Simulation summary

Task: estimate the HSE06 ΔSCF on r²SCAN geometries result for a fluorine atom occupying an oxygen lattice site next to a silver atom occupying a zinc lattice site in zincite (ZnO) (charge 0, atom: Ag with 3 O at 2.23 Å and 1 F at 2.55 Å, part of the defect) (remark: such values missed their lab check, which had only other elements).
Answer: Ag 3d core-level shift with respect to Ag_Zn in the -1 charge state 0.85 eV